Formula & Symmetry & Theory & Remark & Highest zone-center phonon frequency [cm⁻¹] \\
\hline
Bi$_{3}$SbSe$_{3}$Te$_{3}$ & Cm, no. 8 & PET-OMAD-S (machine-learned potential) & without LO-TO splitting & 167 \\
MgZn5O6 & C2 & PBEsol & without LO-TO splitting & 550 \\
InGaNAs & R3m & PBE & without LO-TO splitting & 522 \\
W$_{3}$Ge$_{2}$Si$_{4}$ & C2/m, no. 12 & PBEsol & without LO-TO splitting & 413 \\
ZrNiSi$_{2}$ & Pmn2$_{1}$, no. 31 & PET-OMat-S (machine-learned potential) & without LO-TO splitting & 404 \\
CdHgSSe & P3m1, no. 156 & Stillinger-Weber (force field) & without LO-TO splitting & 357 \\
FePd & P-6m2 & MEAM (force field) & without LO-TO splitting & 176 \\
NiCuIn & P3m1, no. 156 & PET-OMat-S (machine-learned potential) & without LO-TO splitting & 204 \\
RbKLa2Te4 & C2/m & PBE & without LO-TO splitting & 139 \\
TiCrSb2 & P-3m1 & PET-OMat-S (machine-learned potential) & without LO-TO splitting & 238 \\
ZrSn$_{2}$S$_{3}$Se$_{3}$ & Cm, no. 8 & MACE-MPA-0+D3(BJ) (machine-learned potential) & without LO-TO splitting & 303 \\
monoclinic InGaAl2Sb4 (indium gallium aluminum antimonide) & #8 & PBEsol & without LO-TO splitting & 312 \\
WSiC2 & P63mc & SevenNet-l3i5 (machine-learned potential) & without LO-TO splitting & 922 \\
MnFe$_{2}$Ni & Pmmm, no. 47 & MEAM (force field) & without LO-TO splitting & 257 \\
FeCoNi & C2/m, no. 12 & PET-OMat-S (machine-learned potential) & without LO-TO splitting & 286 \\
monoclinic Cd3SSeTe & Cm & PBEsol & without LO-TO splitting & 267 \\